Calculated properties

We ran DFT-r2SCAN on Ba₈Ir₂Au (C2/m) and found that its 5d-projected local density of states at the Fermi level per eV per barium atom is 0.62, its 5d-projected local density of states at the Fermi level per eV per iridium atom is 0.17 and its 5d-projected local density of states at the Fermi level per eV per gold atom is 0.023.